| Compound | Symmetry | Case | Method | Result |
|---|---|---|---|---|
| wurtzite aluminium nitride | P6_3mc, #186 | vacancy-silicon pair (V_Al–Si_Al), charge -1, spin 1/2, about C1 symmetry, nucleus: N with 4 Al at 1.88 to 1.90 Å, 2.9 Å from the atom with the most spin | HSE06 | ¹⁴N isotropic hyperfine coupling constant 3.98 MHz; dipolar hyperfine coupling T of ¹⁴N (A∥ = A_iso + 2T) 1.87 MHz; quadrupolar coupling constant CQ for nitrogen-14 -0.07 MHz; spin-up minus spin-down electron count in the atom's Voronoi cell 0.031 electrons; s-orbital spin population in the atom's PAW sphere 0.002 electrons; l = 1 component of the spin population in the atom's PAW sphere 0.023 electrons |
| wurtzite gallium mononitride | P6_3mc, #186 | nitrogen-iron pair (N_i–Fe_Ga), charge 0, spin 2, about Cs symmetry, nucleus: N with 3 Ga at 1.92 to 1.95 Å and 1 Fe at 1.99 Å, 1.99 Å from the atom with the most spin, mean of 2 alike | PBEsol on HSE06 geometries | ¹⁴N isotropic hyperfine coupling constant 4.49 MHz; dipolar hyperfine coupling T of ¹⁴N (A∥ = A_iso + 2T) 0.91 MHz; quadrupolar coupling constant CQ for nitrogen-14 -0.55 MHz; spin-up minus spin-down electron count in the atom's Voronoi cell 0.146 electrons |